[GGA-PBEsol] VWSi2C4 in P3m1: lowest zone-center optical phonon frequency (negative if imaginary) = 88.95 cm^-1
[HSE] Y2Ir2Ga in Immm: lowest zone-center optical phonon frequency (negative if imaginary) = 84.74 cm^-1